DFT results

With PBE, we obtain for ordered Sn0.875Si0.125 [P3m1] a bulk modulus B of 39 GPa.
With PET-OMAD-S (machine-learned potential), we obtain for Au3Pd [Pm-3m] (fixed Au3Cu cell) a bulk modulus B of 211 GPa.
With MACE-MPA-0 (machine-learned potential), we obtain for In3GaAs4 [P3m1] a bulk modulus B of 53 GPa.
Calculations on Cd5HgTe6 [P3m1] with Stillinger-Weber (force field) yield a bulk modulus B of 43 GPa.
With MACE-MPA-0 (machine-learned potential), we obtain for RhNiAl2 [P4/mmm] a bulk modulus B of 182 GPa.
Calculations on NbHfO4 [Cmmm] with PET-OMat-S (machine-learned potential) yield a bulk modulus B of 208 GPa.
Calculations on Ga2AlSb3 [I-4m2] with r2SCAN+D3(BJ) yield a bulk modulus B of 57 GPa.
With MACE-MPA-0 (machine-learned potential), we obtain for GaAl2N3 [P3m1] a bulk modulus B of 183 GPa.
Calculations on Hf2Nb3N5 [R-3m] with PET-MAD-S 1.6 (machine-learned potential) yield a bulk modulus B of 231 GPa.
With GFN1-xTB (tight binding), we obtain for ordered Si0.5Ge0.5 [R-3m] a bulk modulus B of 78 GPa.
Calculations on V4CN3 [Pm-3m] with PBEsol yield a bulk modulus B of 341 GPa.
With r2SCAN, we obtain for Ba2OsAlSe6 [Fm-3m] a bulk modulus B of 67 GPa.